DFT results

In the lab, TaAl3 (I4/mmm) shows a formation enthalpy of -26.1 kcal/mol (298 K). Within RPBE, D022 tantalum trialuminide (I4/mmm, No. 139) is found to have a ΔH$_{f}$ of -0.31 eV per atom.
Measurements on SrF2 (Fm-3m) find a formation enthalpy of -1233 kJ/mol (cubic). Within OFR2, cubic strontium fluoride (Fm$\bar{3}$m, No. 225) is found to have a ΔH$_{f}$ of -3.92 eV per atom.
Within r2SCAN, cadmoindite (cadmium indium sulfide) is found to have a ΔH$_{f}$ of -0.82 eV per atom.
Within PBEsol, L10 PtHg is found to have a ΔH$_{f}$ of -0.03 eV per atom.